First-principles data

Q: What does RPBE give for Al at the coincidence interface of Ir(111) with N-terminated WC-type TaN(0001) (one solute atom per 1.02 nm², matched at 16:13 surface cells, rotated by 13.9°, TaN strained by 2.7% and 2.7%) (remark: not checked against measurements; an idealized interface, with no sites tried inside the TaN)?
A: The E_seg,min (from a bulk Ir substitutional site, negative if bound) is -0.84 eV.

Task: estimate the RPBE result for Co at the coincidence interface of Ir(111) with TiN(001) (one solute atom per 1.02 nm², matched at 16:11 surface cells, rotated by 4.3°, TiN strained by 3.6% and 0.3%) (remark: not checked against measurements; an idealized interface, with no sites tried inside the TiN).
Answer: E_seg,min (from a bulk Ir substitutional site, negative if bound) -0.18 eV

Q: What does r²SCAN give for platinum impurity at the CSL Σ5 (210)[001] symmetric tilt boundary in fcc iridium (solute on the Ir site 1.8 Å away from the interface plane, boundary area of 0.83 nm² per solute atom) (remark: this method missed its lab check)?
A: The dopant or impurity segregation energy, bulk Ir substitutional site as zero (negative if trapped) is -0.22 eV.